{"compound": "OH-terminated α-cristobalite SiO2(101) with 4.9 single Si-OH groups per nm²", "system": "band of the O-H stretch of weakly hydrogen-bonded OH bonded to Si (one mode per cell) at the reacting site before the step O-H* + Hf(MeCp)2Me(OMe) → O-Hf(MeCp)2(OMe)* + CH4, cell area 1.6 nm²", "method": "DFT-PBEsol", "remark": "such values missed their lab check in r2SCAN+rVV10", "harmonic wavenumber [cm-1]": 3493}
{"compound": "hydrogen-terminated Si(001) 2×1 surface", "system": "band of the Si-H stretch of SiH2 bonded to two Si (the lower in wavenumber of 2 such; one mode per cell) at the reacting site before the step H* + H* → H2(g) (with both atoms from the first of two neighbouring top atoms that aren't dimerised (SiH-H and GeH-H); each site atom also has an outer H), cell area 2.4 nm²", "method": "r2SCAN+rVV10", "harmonic wavenumber [cm-1]": 2162, "anharmonic wavenumber (Morse estimate) [cm-1]": 2085, "harmonic wavenumber with D in place of H [cm-1]": 1550}
{"compound": "beta-Si3N4", "space_group": "P63/m", "system": "N on Si's site, charge +2, Cs symmetry, local vibrational mode: the 3rd highest of 4, mostly of atoms other than the defect's N, in a phonon gap", "method": "DFT-r2SCAN", "remark": "its lab check passed, but had no case like this", "harmonic wavenumber [cm-1]": 828, "harmonic wavenumber (¹⁵N in place of ¹⁴N at the defect's N) [cm-1]": 827}
{"compound": "hydroxylated (-111) face of monoclinic-phase HfO2 with singly coordinated OH at 2.3 nm⁻² and bridging OH at 2.3 nm⁻²", "system": "band of the wag of CH2 bonded to C and S (mixed with the rock of CH3 bonded to C; one mode per cell) at the reacting site after the step OH* + EtSH → SEt* + H2O, cell area 1.3 nm²", "method": "r2SCAN+rVV10", "remark": "such values missed their lab check in r2SCAN+rVV10; the product may have lower forms", "harmonic wavenumber [cm-1]": 1279}